DFT results

Bismuth replacing platinum (site 1 of 2) in D024 TiPt₃ (1 out of 24) was studied in GGA-PBEsol, where its energy of substitution equals 2.96 eV.
Within r²SCAN, the (101) surface of Ti4WGe3 (space group I4/mcm) (6.8 Å film) is found to have a DOS within ~0.2 eV of EF of 0.925 states/eV per atom.